Calculated properties

With SevenNet-l3i5 (machine-learned potential), we obtain for Nb2CaBaO6 (P4/mmm, No. 123) a Voigt–Reuss–Hill shear modulus of 62.17 GPa, a VRH Young's modulus of 166.0 GPa, a second-order elastic constant C11 of 323.8 GPa, a second-order elastic constant C12 of 96.15 GPa, a second-order elastic constant C13 of 87.73 GPa and a second-order elastic constant C33 of 321.2 GPa.
With Stillinger-Weber (force field), we obtain for Cd7HgTe8 (Cm) a Voigt–Reuss–Hill shear modulus of 19.20 GPa and a VRH Young's modulus of 50.08 GPa.
Calculations on AlGaAsSb (P3m1, No. 156) with GGA-PBE (remark: doubtful) yield a Voigt–Reuss–Hill shear modulus of 22.89 GPa, a VRH Young's modulus of 60.15 GPa, a second-order elastic constant C11 of 82.90 GPa, a second-order elastic constant C12 of 52.35 GPa, a second-order elastic constant C13 of 25.72 GPa and a second-order elastic constant C33 of 111.0 GPa.
With MACE-MPA-0 (machine-learned potential), we obtain for TiTaSi2 (R-3m, No. 166) a Voigt–Reuss–Hill shear modulus of 75.63 GPa, a VRH Young's modulus of 188.8 GPa, a second-order elastic constant C11 of 219.0 GPa, a second-order elastic constant C12 of 48.93 GPa, a second-order elastic constant C13 of 101.0 GPa and a second-order elastic constant C33 of 185.7 GPa.